{"compound": "Ni_2/CoSi₂(111) (bare, Si-Co-Si-terminated)", "system": "most favorable adsorption geometry found, cluster unreacted with the surface", "method": "RPBE", "remark": "the same calculation in r2SCAN+rVV10 missed its lab check", "binding energy per atom relative to isolated adatoms (positive = bound) [eV]": -0.75, "energy to remove one atom from the cluster as an isolated adatom [eV]": -1.51, "per-atom energy with the bulk metal as zero [eV]": -0.13, "average energy per atom needed to remove all atoms of the cluster from the surface to vacuum as free atoms [eV]": 4.26}
{"compound": "zinc-blende gallium monophosphide", "system": "defect pair of Si on the Ga site and the P vacancy, charge -1, spin 1/2, about C1 symmetry, nucleus: Ga with 4 P at 2.35 to 2.37 Å, 4.0 Å from the atom with the most spin", "method": "PBEsol on HSE06 geometries", "remark": "a lower, rearranged state exists", "integrated spin magnetization in the atom's Voronoi volume [electrons]": 0.024}
{"compound": "the gas-phase protolysis Mo(CH2CHCH2)4 + HCl → Mo(CH2CHCH2)3Cl + CH3CHCH2", "method": "transition-state theory with Eckart tunneling on r2SCAN-D4//ωB97X-D3(BJ)", "remark": "the same calculation in ωB97M-V missed its lab check on rates", "log10 of the bimolecular rate constant in cm³/(molecule·s) at 100 °C (high-pressure limit)": -22.3, "log10 of the bimolecular rate constant in cm³/(molecule·s) at 200 °C (high-pressure limit)": -20.3, "log10 of the bimolecular rate constant in cm³/(molecule·s) at 300 °C (high-pressure limit)": -19.0, "log10 of the bimolecular rate constant in cm³/(molecule·s) at 400 °C (high-pressure limit)": -18.0}
{"compound": "EtOH adsorbed on bare α-Al2O3(1-102)", "system": "intact molecule, surface coverage 0.82 nm^-2", "method": "HSE06-D3//r2SCAN+rVV10", "E_slab+ads − E_slab − E_ads,free [eV]": -1.90}
{"compound": "Ag at the Σ5 (001) twist GB in fcc Cu", "system": "Cu substitutional site, 1.1 Å off the boundary plane, 1 solute/0.64 nm²", "method": "r²SCAN", "remark": "this method missed its lab check", "impurity segregation energy with respect to the substitutional position in bulk Cu (negative = attractive) [eV]": -0.28}
{"compound": "amorphous Ga-Zn oxide (Ga:Zn = 2:1)", "system": "Zn atom (bonded to 4 O; 3.25 Å from the defect) at an O vacancy holding one H (charge +1; as H on metal; the missing O was bonded to 2 Ga and 2 Zn; nearest metals Ga at 2.2 Å, Zn at 2.4 Å, Ga at 2.4 Å, Zn at 2.6 Å and Ga at 3.5 Å)", "method": "r²SCAN", "remark": "such values missed their lab check; a learned potential made the glass", "⁶⁷Zn quadrupolar coupling constant C_Q [MHz]": -24.2, "quadrupolar asymmetry parameter ηQ": 0.31}
{"compound": "bixbyite diindium trioxide", "space_group": "Ia3̄", "system": "Cd on the In site, In site with O coordination number 6 and average bond distance 2.19 Å, supercell moment 2 μB for charge +1, 1 μB for charge 0", "method": "DD-r2SCAN", "remark": "the same atoms are lower as another defect; such values missed their lab check", "PL band width W(0 K) for electron capture by the +1 state [eV]": 0.40}
{"compound": "gaseous Ru(O2CH)3", "system": "name: tris(formato)ruthenium", "method": "binary-encounter-Bethe (BEB) theory on G0W0 levels//ωB97X-D3(BJ)", "remark": "not checked against measurements", "Maxwellian-averaged ionization rate coefficient at an electron temperature of 2 eV [m³/s]": 3.4e-16, "Maxwellian-averaged ionization rate coefficient at an electron temperature of 3 eV [m³/s]": 3.1e-15, "Maxwellian-averaged ionization rate coefficient at an electron temperature of 5 eV [m³/s]": 2.2e-14, "Maxwellian-averaged ionization rate coefficient at an electron temperature of 10 eV [m³/s]": 1.2e-13}